First-principles data

1. amorphous Si3N4 with 4.3 NH2 and 4.3 NH per nm², reaction Mo(MeCp)(CO)2(NO) → Mo(MeCp)(CO)(NO)* + CO (Mo(MeCp)(CO)2(NO) = dicarbonyl(methylcyclopentadienyl)(nitrosyl)molybdenum) at a full inhibitor layer of acetic acid (bound by AcOH + NH2* → C2H3O2* + NH3; 4.3 per nm²), less one molecule per cell,, 1.16 nm² cell, gas at 10 Pa: transition-state theory on ωB97M-V//r²SCAN+rVV10 (remark: not checked against measurements; its edge-sharing tetrahedra may be unusually reactive; one patch of a glass that a learned potential made; the slab has a lower form; with estimated vibrations) log10 of the net rate per site in s⁻¹, ignoring competing reactions (150 °C) -11.6, log10 of the net rate per site in s⁻¹, ignoring competing reactions (250 °C) -9.8, log10 of the net rate per site in s⁻¹, ignoring competing reactions (350 °C) -8.5
2. bare Cu(111) surface, reaction [CH3O3S]* + HfCp(NMe2)3 → NMe2* + [CH3O3S]Hf(C5H5)(NMe2)2* (HfCp(NMe2)3 = (cyclopentadienyl)tris(dimethylamido)hafnium) at a full inhibitor layer of methanesulfonic acid (bound by MeSO3H → CH3SO3* + ½ H2; 5.4 per nm²), less one molecule per cell,, cell footprint 1.48 nm², gas pressure set to 10 Pa: transition-state theory on rev-vdW-DF2//r²SCAN+rVV10 (remark: not checked against measurements; an unconfirmed saddle; the product can fall back, so it assumes a further step that takes 1 s; the reference layer relaxed to a lower form; with estimated vibrations) log10 of the net rate per site in s⁻¹, ignoring competing reactions (150 °C) -14.6, log10 of the net rate per site in s⁻¹, ignoring competing reactions (250 °C) -12.5, log10 of the net rate per site in s⁻¹, ignoring competing reactions (350 °C) -12.5
3. amorphous SiO₂ with 4.1 OH per 100 Å² of surface, reaction [C4H12NSi]* + Ru(dmbd)(CO)3 → [C4H12NSi]Ru(dmbd)(CO)2* + CO (Ru(dmbd)(CO)3 = tricarbonyl(2,3-dimethylbutadiene)ruthenium) at a full inhibitor layer of bis(dimethylamino)dimethylsilane (bound by SiMe2(NMe2)2 + H* → SiC4H12N* + C2H7N; 2.1 per nm²), cell footprint 1.45 nm², gas pressure set to 10 Pa: transition-state theory on optB88-vdW//r²SCAN+rVV10 (remark: not checked against measurements; an unconfirmed saddle; one patch of a glass that a learned potential made; the slab has a lower form; with estimated vibrations) log10 of the net rate per site in s⁻¹, ignoring competing reactions (150 °C) -15.0, log10 of the net rate per site in s⁻¹, ignoring competing reactions (250 °C) -12.8, log10 of the net rate per site in s⁻¹, ignoring competing reactions (350 °C) -11.3
4. bare Ru(0001) surface, reaction Hf(NMe2)4 → C8H23HfN4* + H* (by C-H scission; Hf(NMe2)4 = tetrakis(dimethylamido)hafnium) at a full inhibitor layer of chlorotrimethylsilane (bound by SiMe3Cl → SiC3H8Cl* + ½ H2; 1.9 per nm²), cell footprint 1.57 nm², gas pressure set to 10 Pa: transition-state theory on r²SCAN+rVV10 (remark: not checked against measurements; an unconfirmed saddle; assumes that the H is carried off; other bonds change too; the inhibitors move aside, over an unknown barrier; with estimated vibrations) log10 of the net rate per site in s⁻¹, ignoring competing reactions (150 °C) 4.1, log10 of the net rate per site in s⁻¹, ignoring competing reactions (250 °C) 4.1, log10 of the net rate per site in s⁻¹, ignoring competing reactions (350 °C) 4.0
5. bare W(110) surface, reaction Ru(tmm)(CO)3 → C7H5O3Ru* + H* (by C-H scission; Ru(tmm)(CO)3 = tricarbonyl(trimethylenemethane)ruthenium) at a full inhibitor layer of 3-hexyne (bound by hexyne → C6H9* + ½ H2; 3.4 per nm²), less one molecule per cell,, cell footprint 1.48 nm², gas pressure set to 10 Pa: transition-state theory on rev-vdW-DF2//r²SCAN+rVV10 (remark: not checked against measurements; assumes that the H is carried off; with estimated vibrations) log10 of the net rate per site in s⁻¹, ignoring competing reactions (150 °C) -0.7, log10 of the net rate per site in s⁻¹, ignoring competing reactions (250 °C) -1.2, log10 of the net rate per site in s⁻¹, ignoring competing reactions (350 °C) -1.5
6. non-crystalline Al₂O₃ with 7.2 OH nm⁻², on which O-H* + WF₆ → O-WF₅* + HF has taken place, reaction WF5* + H2 → WHF4* + HF, cell footprint 1.11 nm², gas pressure set to 10 Pa: transition-state theory on rev-vdW-DF2//r²SCAN+rVV10 (remark: not checked against measurements; one patch of a glass that a learned potential made; the precursor's own reaction is doubtful; the slab has a lower form) log10 of the net rate per site in s⁻¹, ignoring competing reactions (150 °C) -17.4, log10 of the net rate per site in s⁻¹, ignoring competing reactions (250 °C) -13.7, log10 of the net rate per site in s⁻¹, ignoring competing reactions (350 °C) -11.1, log10 of the net rate per site in s⁻¹, ignoring competing reactions (450 °C) -9.3
7. bare TiN(100), reaction Ru(chd)(CO)3 → C9H7O3Ru* + H* (by C-H scission, on the surface's metal atoms; Ru(chd)(CO)3 = tricarbonyl(1,3-cyclohexadiene)ruthenium) at a full inhibitor layer of acetylacetone (enol) (bound by Hacac → C5H7O2* + ½ H2; 3.4 per nm²), 1.78 nm² cell, gas at 10 Pa: transition-state theory on r²SCAN+rVV10 (remark: not checked against measurements; from a constrained structure, not a true saddle; its electronic state is in doubt; the final products' energy is unknown; with estimated vibrations) log10 of the net rate per site in s⁻¹, ignoring competing reactions (150 °C) -54.2, log10 of the net rate per site in s⁻¹, ignoring competing reactions (250 °C) -44.2, log10 of the net rate per site in s⁻¹, ignoring competing reactions (350 °C) -37.4
8. bare Mo(110) surface, reaction Ru(EtCp)2 → C14H17Ru* + H* (by C-H scission; Ru(EtCp)2 = bis(ethylcyclopentadienyl)ruthenium) at a full inhibitor layer of acetylacetone (enol) (bound by Hacac → C5H7O2* + ½ H2; 3.3 per nm²), cell footprint 1.54 nm², gas pressure set to 10 Pa: transition-state theory on r²SCAN+rVV10 (remark: not checked against measurements; assumes that the H is carried off; with estimated vibrations) log10 of the net rate per site in s⁻¹, ignoring competing reactions (150 °C) -22.1, log10 of the net rate per site in s⁻¹, ignoring competing reactions (250 °C) -18.2, log10 of the net rate per site in s⁻¹, ignoring competing reactions (350 °C) -15.5
9. amorphous HfO₂ with 6.7 OH per 100 Å² of surface, reaction C6H13S* → C6H12 + S* + H* at a full inhibitor layer of hexanethiol (bound by HexSH + OH* → C6H13S* + H2O; 4.2 per nm²), A = 1.19 nm² per cell: transition-state theory on optB88-vdW//r²SCAN+rVV10 (remark: r2SCAN+rVV10 missed its lab check on layers' densities and losses; one patch of a glass that a learned potential made; the loss may only thin the layer; with estimated vibrations) log10 of the net rate per site in s⁻¹, ignoring competing reactions (150 °C) -10.6, log10 of the net rate per site in s⁻¹, ignoring competing reactions (250 °C) -6.1, log10 of the net rate per site in s⁻¹, ignoring competing reactions (350 °C) -3.0, log10 of the net rate per site in s⁻¹, ignoring competing reactions (450 °C) -0.8
10. Si(100)-p(2×2) (bare surface, buckled dimers), reaction Ge2H6 → GeH3* + GeH3*, cell footprint 1.18 nm², gas pressure set to 10 Pa: transition-state theory on optB88-vdW//r²SCAN+rVV10 (remark: r2SCAN+rVV10 missed its lab check on sticking probabilities; a lower path may exist; other bonds change too; with estimated vibrations) log10 of the net rate per site in s⁻¹, ignoring competing reactions (150 °C) 2.1, log10 of the net rate per site in s⁻¹, ignoring competing reactions (250 °C) 2.0, log10 of the net rate per site in s⁻¹, ignoring competing reactions (350 °C) 2.0, log10 of the net rate per site in s⁻¹, ignoring competing reactions (450 °C) 2.1